Computed values

We ran DFT (PBEsol) on trigonal Mn$_{2}$Pt$_{5}$Co [P3m1] and found that its DOS within ~0.2 eV of E$_{F}$ is 1.262 states/eV per atom, its spin polarization around the Fermi energy is 22.78 % and its maximum local spin moment is 3.525 Bohr magnetons.